First-principles data

* zinc blende CdTe, point defect B_{i}: r²SCAN+rVV10 nearest-neighbour B–Te distance, charge state +3 2.20 Å, nearest-neighbour B–Cd distance, charge state +1 2.14 Å, nearest-neighbour B–Te distance, charge state 0 2.07 Å, nearest-neighbour B–Te distance, charge state -1 2.14 Å